First-principles data

compound  system  method  remark  result
bilayer of α-In2Se3-type In2Te3 (fourfold side up) on α-In2Se3-type In2Te3 (fourfold side down) sliding from AbBcA BcAaB to AbBcA CaBbC stacking  sites lettered from the bottom, anions in capitals  r²SCAN+rVV10  not checked against measurements; a layer's own planes slip at some shifts, so it may keep its form only by symmetry; a change to the β form may be easier than sliding  sliding barrier (out of AbBcA BcAaB stacking) 35.47 meV per unit cell; sliding barrier per area (out of AbBcA BcAaB stacking) 2.190 meV/Å²; sliding barrier (out of AbBcA CaBbC stacking) 19.19 meV per unit cell
antiparallel BL PtS₂ in the AbC AcB → AbC BaC sliding transition  under a vertical pressure of 8 GPa, sites lettered from the bottom, anions in capitals  rev-vdW-DF2  not checked against measurements; this method probably binds layers somewhat too strongly  potential energy barrier for sliding one layer over the other 82.65 meV per unit cell; area-normalised energy barrier to interlayer sliding 7.587 meV/Å^2